First-principles data

| compound | system | method | remark | result |
|---|---|---|---|---|
| a free-standing (111) film of 5 cation layers cut from monoclinic (P21/c) Hf0.5Zr0.5O2 | Hf and Zr in alternate planes, with 4 × (O replaced by 2 F) on each face per 49 Å² cell | r2SCAN+rVV10 | not checked against measurements | layer-resolved ECoN, cation layer 1 from the higher-E_vac surface 6.3; layer-resolved ECoN, cation layer 2 from the higher-E_vac surface 6.7; layer-resolved ECoN, cation layer 3 from the higher-E_vac surface 6.7; layer-resolved ECoN, cation layer 4 from the higher-E_vac surface 6.7; layer-resolved ECoN, cation layer 5 from the higher-E_vac surface 6.4 |
| 5-cation-layer unsupported (100) slab of polar Pmn2_1 HfO₂ | orientation given in the axes of a 3.4 × 5.1 × 3.8 Å cell, both faces clean | r2SCAN+rVV10 | not checked against measurements | effective coordination number (ECoN) of cation layer 1, counted from the surface (average of the two surfaces) 4.9; effective coordination number (ECoN) of cation layer 2, counted from the surface (average of the two surfaces) 6.5; effective coordination number (ECoN) of cation layer 3, counted from the surface (average of the two surfaces) 6.7 |
| slab model of the antipolar orthorhombic Pbca ZrO₂ (001) surface (free-standing, 6 cation layers) | hkl for a 10.1 × 5.3 × 5.1 Å cell, ε_biax = +3%, bare | r2SCAN+rVV10 | not checked against measurements | effective coordination number (ECoN) of cation layer 1, counted from the surface (average of the two surfaces) 4.7; effective coordination number (ECoN) of cation layer 2, counted from the surface (average of the two surfaces) 6.6; effective coordination number (ECoN) of cation layer 3, counted from the surface (average of the two surfaces) 6.8 |